Simulation summary

According to DFT-PBE, B2 AlPd (space group Pm-3m) (-1.6% uniaxial strain along [110]) (remark: without LO-TO splitting) has a highest phonon wavenumber at q = 0 (without LO–TO splitting) of 235 cm^-1.

According to rev-vdW-DF2, Ti9Nb (space group P-6m2) has a mean density of states in a window of roughly ±0.2 eV centred on EF of 1.276 states/eV per atom.